Computed values

Within r²SCAN, the (110) surface of CdAl2GeN4 (Pmn21) is found to have a surface energy per unit area of 1.80 J m-2.